DFT results

amorphous mixed oxide of indium, gallium and zinc in the atomic proportions 2:1:3, O atom (bonded to 2 In and 2 Zn; 3.91 Å from the defect) at interstitial H (charge +1; as a hydroxyl; nearest metals Ga at 2.5 Å, In at 2.5 Å, Ga at 2.8 Å, Zn at 2.9 Å and In at 2.9 Å) by r2SCAN meta-GGA (remark: such values missed their lab check; a learned potential made the glass) => nuclear quadrupole coupling constant C_Q of ¹⁷O 2.45 MHz, quadrupolar asymmetry 0.73
Au at the coincidence boundary between Mo (110) and Ru (0001), one solute atom per 1.05 nm², matched at 15:16 surface cells, rotated by 24.7°, Ru strained by 3% and 0.9% by DFT (PBEsol) (remark: not checked against measurements; an idealized interface, with no sites tried inside the Ru) => lowest segregation energy, referenced to a substitutional site in bulk Mo (negative values favour segregation) -0.71 eV
amorphous Ga-Zn oxide (Ga:Zn = 2:1), O atom (bonded to 3 Ga at 1.89 to 1.92 Å), defect-free, quenched sample 3 by r2SCAN meta-GGA (remark: such values missed their lab check; a learned potential made the glass) => nuclear quadrupole coupling constant C_Q of ¹⁷O 5.94 MHz, quadrupolar asymmetry 0.29
clean monoclinic HfO₂(001), ordered monolayer of the alcohol C10H5F17O (R-OH → RO* + H*, R = 1H,1H,2H,2H-perfluorodecyl, H* on a surface anion), 3.79 molecules per nm², 1 per cell by rev-vdW-DF2 (remark: this kind of calculation missed its lab check; such tilts were far too large) => θ_tilt of the chains (vs surface normal) 21 degrees
GaN (P63mc) with F on 6.25% of the N sites (2.7×10²¹ cm⁻³), periodic array of neutral dopants, at the undoped r2SCAN lattice, site symmetry m, no spin-orbit coupling by TASK on r2SCAN geometries (remark: not checked against measurements; another form is close in energy, and other methods may prefer it; one dopant per cell can't show mixed charge states) => number of free carriers each dopant contributes to the host bands 0.00
4H-carborundum, F_C–Fᵢ center, on the quasi-cubic site of C, net spin 1 μB at charge +1 and 0 μB at charge 0 by HSE06 hybrid DFT => (+1/0) level relative to the valence band maximum 2.72 eV, (+1/0) level's depth below the conduction band minimum 0.42 eV
unsupported 7-cation-layer slab model of the (0001) surface of α-Al₂O₃ (corundum, R3̄c), indexed on a 4.8 × 4.8 × 13.0 Å cell, 2×2 cell, bare, doped with 2 N for O and 1 O vacancy per 78 Å² cell, dopants in the outermost cation layer by PBEsol on r2SCAN+rVV10 geometries (remark: the same calculation in r2SCAN+rVV10 missed its lab check) => dopant segregation energy with respect to the film centre (negative if favourable) -0.513 eV per N
ordered Hf₀.₅Zr₀.₅O₂ (space group Pc), S_O, on the O site with 2 Hf + 2 Zr neighbours at a mean 2.19 Å, net spin 0 μB at charge +6 and 1 μB at charge +5 by HISS (remark: it has rearranged away from the named sites; one charge is never the lowest (negative U); an unsure charge correction; the carrier moves to other atoms on the way, and a lower barrier may exist; a lower structure may be missing; such barriers missed their lab check, and real ones can be far lower) => classical electron-capture energy barrier from the crossing of the configuration-coordinate curves, initial charge +6 0.88 eV, Marcus barrier for electron capture in charge state +6 0.03 eV
Sn-doped polar orthorhombic ZrO₂ (Pca2₁) with Sn on 6.25% of cation sites, (111) film at -2% biaxial strain, one quasi-random Zr30Sn2O64 cell, uniform polarization reversal with oxygen crossing the cation planes, through Pbcm by DFT (PBEsol) (remark: not checked against measurements) => barrier height for polarization switching 117.3 meV per formula unit, E_reversed − E_initial (dopants fixed in place) -3.9 meV per formula unit, spontaneous polarization P_s (half the switched charge along c) 65.8 μC/cm²
reaction Al(EtCp)(CH3)* → Al(CH3)* + (EtCp)* on Al-terminated Ni2Al3(10-11) by r2SCAN+rVV10//rev-vdW-DF2 (remark: this method puts whole depositions too far uphill; an adsorbate's ring lies on the surface, and has nearly left its metal) => ΔE_r (each adsorbed species calculated separately) -1.00 eV
monoclinic zirconium(IV) oxide, Pd_Zr, net spin 1 μB at charge -3 and 0 μB at charge -4 by DD-r2SCAN (remark: it has rearranged away from the named sites; a lower electronic state was found; one vibration describes it poorly; the host also self-traps holes; such barriers missed their lab check, and real ones can be far lower) => Marcus-theory energy barrier to hole capture, initial charge -4 1.43 eV
interstitial fluorine in the subsurface region of stepped Ir(211), the most weakly bound atom of an adsorbed layer of 5.5 F atoms/nm² (4 per cell), with the others left on the surface, most stable site up to 2.15 Å deep by BEEF-vdW on rescaled rev-vdW-DF2 geometries (remark: the same calculation in rev-vdW-DF2 missed its lab check on pure metals; a host atom moved far off its site; metastable, as a structure with a displaced host atom lies lower) => energy relative to the F adatom 4.66 eV